DFT results

B3Al2P5 (C2) | PBE | hole effective mass (harmonic mean over directions): 0.321 mₑ
K3Cl2Br (No. 164) | CHGNet 0.3.0 (machine-learned potential) | atomic volume: 29.4 A^3/atom